Simulation summary

Crystal & Space group & Case & Theory & Remark & Result \\
\hline
monoclinic InGa$_{6}$P$_{4}$Sb$_{3}$ & Cm & under uniaxial strain of +1% in the [010] direction & DFT-PBEsol & - & volume 24.2 Å³/atom \\
tetragonal NiCo$_{2}$Ge$_{2}$ & P4/mbm & P = 5 GPa & DFT (LDA) & - & density of states within about 0.2 eV of the Fermi energy 0.673 states/eV per atom \\
tetragonal AgCuSeO$_{4}$ & I-4 & fixed AgCuSO$_{4}$ cell & DFT-r2SCAN & - & optical reflectance for 589 nm light 15.72 %; real refractive index (589 nm) 1.901; optical extinction coefficient at a wavelength of 589 nm 0.778; real refractive index (193 nm) 1.751; optical extinction coefficient at a wavelength of 193 nm 0.885 \\
monoclinic lead(II) oxalate & C2/c & (010) biaxial strain, ε$_{∥}$ = +1.6%, ε$_{⊥}$ = 0 & DFT-HSE06 & - & calculated energy gap 4.37 eV \\
B20 PtAl & P213 & +0.5% uniaxial strain along [110] & vdW-DF3-opt1 & - & density of states within about 0.2 eV of the Fermi energy 0.214 states/eV per atom \\
hexagonal MgVN$_{2}$ & P6$_{3}$/mmc & - & PET-OMat-S (machine-learned potential) & without LO-TO splitting & highest-frequency Γ mode without LO–TO splitting 737 cm^-1 \\
tetragonal Mn$_{2}$Cu$_{3}$ & I4/mmm & fixed Mn$_{2}$Au$_{3}$ cell & DFT-PBEsol & - & density of states within about 0.2 eV of the Fermi energy 0.552 states/eV per atom; spin polarization around the Fermi energy -34.00 %; largest local spin magnetic moment μ$_{spin}$ 3.898 Bohr magnetons \\
orthorhombic hydrogen chloride & Pnma & - & HSE06+BSE & - & electron–hole binding energy of the lowest direct excitonic state 2.035 eV; energy of the first bright exciton 5.616 eV; index of refraction at 589 nm (excitons included) 1.666 \\
cubic Mn$_{2}$CoPb & F-43m & - & r²SCAN-L & - & volume 15.8 Å³/atom \\
Pt16BiSb & C2/m & - & DFT-PBEsol & - & elastic-constant Debye temperature T$_{D}$ 214.7 K \\
SnMgSSe & - & 2D form & WC & doubtful & electron affinity (EA) 4.26 eV \\
orthorhombic C$_{4}$H$_{5}$NO$_{3}$ & P2$_{1}$2$_{1}$2$_{1}$ & P = 4 GPa & GW (G0W0@r²SCAN) & - & calculated E$_{g}$^dir 7.062 eV \\
rhombohedral Ta$_{3}$WO$_{6}$ & R3 & - & DFT-HSE06 & doubtful: it includes the strain energy of another functional's geometry & ΔH$_{f}$ -1.92 eV atom⁻¹ \\
Zn4SbP3Cl4 & Cm & - & GAM & - & effective mass of electrons 0.32 m0 \\
orthorhombic KU$_{2}$Te$_{6}$ & Immm & under uniaxial strain of +0.75% in the [001] direction & DFT-HSE06 & - & largest local spin magnetic moment μ$_{spin}$ 2.048 Bohr magnetons \\
MgTe & Fm-3m & - & DFT (LDA) & doubtful: it includes the strain energy of another functional's geometry & total-energy difference E − E_P-3m1 -107.0 meV atom⁻¹ \\